DFT results

## intermetallic V$_2$ReOs in Fm$\bar{3}$m, #225, (110) face
r2SCAN meta-GGA results
surface formation energy: 3.18 J/m^2

## MgZn2Se3 in Cc
the study of doping limits (r2SCAN, against HSE06's band edges) results
n-type doping limit below the CBM: -0.11 eV
p-type dopability limit above the valence band edge: -0.15 eV
lower of the two doping limits, each measured into the gap from its band edge: -0.15 eV

## zirconium cobalt silicide (Zr$_{16}$CoSi$_7$) in I422, #97
r2SCAN meta-GGA results
bulk elastic modulus: 126 GPa

## F1 Li1 N8 Si4 Sr4 in P4nc, #104, (110) face
r2SCAN meta-GGA results
VBM depth below vacuum: 4.13 eV

## (NSF3)15(PSF3) in Cm
HSE06+D3 results
calculated bandgap: 4.96 eV

## Pt5SiSb in P4/mmm, (112) surface
r2SCAN meta-GGA results
surface formation energy: 1.30 J/m^2

## manganese niobium selenide (MnNbSe$_5$) in P2$_1$/m, #11
r2SCAN+rVV10 results
formation energy per atom: -0.74 eV/atom

## MgZr4N5 in I4/m
r2SCAN meta-GGA results
elongation of the Wulff shape: 1.01
Wulff shape flatness: 1
weighted surface energy of the Wulff shape: 1.554 J/m^2
formation energy of a 5 nm nanoparticle: -1.658 eV/atom
sphericity Ψ of the equilibrium particle shape: 0.81

## intermetallic MgZrGa$_2$ in P4/mmm, #123
r2SCAN meta-GGA results
*OH adsorption energy ΔE from r2SCAN: -1.729 eV
r²SCAN adsorption energy difference ΔE_H − ΔE_OH: 1.19 eV

## As1 Ca2 Mg1 N1 in P2$_1$/m, #11
r2SCAN meta-GGA results
magnetic moment: 0.00 μ_B/atom

## Ca5 Sb2 Te2 in R$\bar{3}$m, #166
HSE06 hybrid DFT results
calculated bandgap: 1.90 eV

## PdAuPb in Cmcm, (010) surface
the study of adsorption in HSE06 (starting from r2SCAN's structures) results
HSE06 adsorption energy of C: 4.851 eV
CH$_3$ adsorption energy (HSE06): 1.60 eV
HSE06 adsorption energy of C relative to that of CH$_3$: 3.25 eV

## niobium triselenide in P2$_1$/m, #11, (10$\bar{1}$) face
r2SCAN+rVV10 results
surface formation energy: 0.20 J/m^2

## calcium niobium oxide (CaNb$_2$O$_4$) in Pbcm, #57
r2SCAN+rVV10 results
formation energy per atom: -2.99 eV/atom

## magnesium tin niobium oxide (MgSn$_7$Nb$_8$O$_{28}$) in C2, #5
HSE06 hybrid DFT results
calculated bandgap: 3.52 eV

## Ge2 Sb2 Se5 in P$\bar{3}$m1, #164
r2SCAN+rVV10 results
formation energy per atom: -0.23 eV/atom

## tetragonal silver indium sulfide, (101) face
DD-RSH-CAM, as a correction to r2SCAN+rVV10 results
depth of the valence band maximum below the vacuum level from DD-RSH-CAM: 6.64 eV
DD-RSH-CAM electron affinity: 4.60 eV

## C1 La5 S4 in I4/m, #87
r2SCAN+rVV10 results
elongation of the Wulff shape: 1
Wulff shape flatness: 1.043
largest {hkl} Wulff area fraction: 55 %
weighted surface energy of the Wulff shape: 0.83 J/m^2
formation energy of a 5 nm nanoparticle: -1.850 eV/atom
sphericity Ψ of the equilibrium particle shape: 0.83

## Nd2FeCo17Si8 in Fmmm
r2SCAN meta-GGA results
remark: 4f moments left out
magnetic moment: 0.82 μ_B/atom

## barium praseodymium zinc oxide (BaPr$_2$ZnO$_5$) in I4/mcm, #140
HSE06 hybrid DFT results
V/N: 15.0 Å³/atom

## scandium tantalum nitride (ScTaN$_2$) in P4/mmm, #123
r2SCAN meta-GGA results
formation energy per atom: -1.67 eV/atom

## intermetallic SrAcAl in P6$_3$/mmc, #194, (10$\bar{1}$3) face
r2SCAN meta-GGA results
work function Φ: 2.75 eV

## Cd12Zn4SeS15 in R3m
r2SCANh results
calculated band gap including spin-orbit coupling: 2.25 eV
crystallographic density D$_x$: 4.71 g/cm³
energy above the convex hull of competing phases: 16 meV/atom

## titanium(III) oxyfluoride in P4$_2$/m, #84, (100) face
r2SCAN meta-GGA results
surface formation energy: 0.57 J/m^2